{"formula": "AuAlS₂", "sg": "R-3m", "xc": "MACE-MPA-0+D3(BJ) (machine-learned potential)", "formation enthalpy [eV per atom]": -0.80}
{"formula": "Rb₂SeBr₄", "sg": "I4/mmm", "case": "biaxially strained by +2% in the (110) plane, cell otherwise fixed", "xc": "DFT (r2SCAN)", "remark": "without LO-TO splitting", "highest optical phonon frequency at Γ [cm⁻¹]": 166}